First-principles data

Task: estimate the SevenNet-0 (machine-learned potential) result for Cd3Mg4O7 (Imm2).
Answer: lowest optical phonon at the zone centre (negative if imaginary) 48.53 cm⁻¹

Q: What does GGA-PBE give for sphalerite (zinc monosulfide) (+1% isotropic strain within the (001) plane)?
A: The lowest optical phonon at the zone centre (negative if imaginary) is 257.7 cm⁻¹.